DFT-PBE gives CaFeOS [Cmc21] (-1.5% biaxial strain in the (001) plane) a longest O–neighbour distance in the first coordination sphere of 1.884 Å and an out-of-plane strain ε⊥ for the (001) orientation of 1.710 %.

DFT (r2SCAN) predicts that Ru3IrO8 [Cmmm, no. 65] (+1% (010) biaxial strain) (remark: doubtful) has a longest O–neighbour distance in the first coordination sphere of 2.009 Å.

DFT-PBEsol predicts that monoclinic InGaO3 [C2/m] (+1.5% biaxial strain in the (001) plane) has a longest O–neighbour distance in the first coordination sphere of 1.887 Å and an out-of-plane strain ε⊥ for the (001) orientation of -1.001 %.

DFT-PBEsol gives ordered Ta0.5Nb0.5O2 [Cmmm, no. 65] (at 9 GPa) a longest O–neighbour distance in the first coordination sphere of 2.053 Å and a volumetric change of -3.159 %.

DFT-PBEsol predicts that WIr3O8 [C2/m, no. 12] (-1.5% (100) biaxial strain) has a longest O–neighbour distance in the first coordination sphere of 2.042 Å.

DFT-PBEsol predicts that Pb2TiSnO6 [Pmm2, no. 25] (+2.4% (001) biaxial strain) has a longest O–neighbour distance in the first coordination sphere of 2.120 Å and an out-of-plane strain ε⊥ for the (001) orientation of -2.395 %.

DFT-PBEsol gives lithium iridate (Li2IrO3) [C2/m, no. 12] (under uniaxial strain of +3% in the [001] direction) a longest O–neighbour distance in the first coordination sphere of 2.451 Å and an avg. transverse strain εT of -0.913 %.

DFT-PBE gives V3CrO8 [C2/m, no. 12] (+1.5% (100) biaxial strain) a longest O–neighbour distance in the first coordination sphere of 1.967 Å and an out-of-plane strain ε⊥ for the (100) orientation of -1.809 %.